[HISS] Zr₃MgN (Pmmm): density of states within about 0.4 eV of the Fermi level = 0.400 states/eV per atom
[rev-vdW-DF2] AlPdPt₂ (P4/mbm), zinc atom occupying an aluminum lattice site, 1 in 8: density of states within about 0.4 eV of the Fermi level = 0.578 states/eV per atom
[r2SCAN] BaSi2 (P6/mmm), Cu substituting for Si, 1 in 24 (remark: doubtful: the cells may differ in a second way, such as a distortion that only some of them made, so their differences needn't come from the stated change): density of states within about 0.4 eV of the Fermi level = 0.438 states/eV per atom
[WC] TaTi₂Ge₆ (C222): density of states within about 0.4 eV of the Fermi level = 0.354 states/eV per atom